DFT results

With PBEsol, we obtain for Si: the Si(001) surface with 3 Si added, structure 4d17a4 an energy referenced to the starting point of -0.23 eV.